Calculated properties

formula; space group; theory; remark; maximum atomic magnetic moment μ_max [μ_B]; μ_0M_s [T]; energy of the lowest non-ferromagnetic order relative to the ferromagnetic state [meV per magnetic atom]
beta-Sr2CrO4; Pna21; r²SCAN+U; the magnetic order is undecided; 1.52; 0.00; -1
monoclinic Cd31FeO16Te16; C2, #5; r2SCAN; the magnetic order is undecided; 3.18; 0.03; 0.0